DFT results

At the PET-MAD-S 1.6 (machine-learned potential) level, TiOs (Pm-3m) (on the lattice of HfOs) shows a longitudinal sound velocity vl (polycrystalline) of 4.650 km s⁻¹, a polycrystalline transverse sound velocity of 2.546 km s⁻¹ and a ΘD (elastic) of 328.1 K.
According to DFT (PBEsol), antifluorite Li2S (Fm-3m) (+4.5% shear strain between [110] and [001]) has a longitudinal sound velocity vl (polycrystalline) of 7.159 km s⁻¹, a polycrystalline transverse sound velocity of 4.450 km s⁻¹ and a ΘD (elastic) of 591.3 K.
At the DFT (PBEsol) level, Cu4Br3Cl (P-43m) shows a longitudinal sound velocity vl (polycrystalline) of 3.696 km s⁻¹, a polycrystalline transverse sound velocity of 1.489 km s⁻¹ and a ΘD (elastic) of 182.0 K.
At the DFT (PBEsol) level, Y3AgIr2 (P-3m1) shows a longitudinal sound velocity vl (polycrystalline) of 4.168 km s⁻¹, a polycrystalline transverse sound velocity of 2.088 km s⁻¹ and a ΘD (elastic) of 255.6 K.